Simulation summary

- W<sub>2</sub>N (amorphous), non-spin-polarized, neighbour cutoff = sum of covalent radii + 0.45 Å: r2SCAN (remark: a learned potential made the glass) average N-W interatomic distance between neighbors 2.11 Å, average W-W bond length, d_W-W 2.98 Å